{"compound": "uncovered Mo(110) vs. NH2/NH-terminated amorphous Si3N4 (4.3 and 4.3 per nm² respectively)", "system": "initial uptake of bis(tert-butylimido)bis(dimethylamido)molybdenum after the inhibitor acetylacetone (enol) (100 Pa; a layer with a one-molecule gap in each cell wherever it stays), at 10 Pa precursor", "method": "transition-state theory on rev-vdW-DF2//r2SCAN+rVV10 (no better than guessing on published processes)", "remark": "this method missed its lab check on sticking probabilities; first steps on ideal surfaces, not a film's selectivity; one patch of a glass that a learned potential made; the slab has a lower form; this approach missed its lab check on selectivity; uptake on Mo(110) may be too low", "log10 of the uptake rate ratio of Mo(110) to Si3N4 at 150 °C": -16.5, "log10 of the uptake rate ratio of Mo(110) to Si3N4 at 250 °C": -14.0}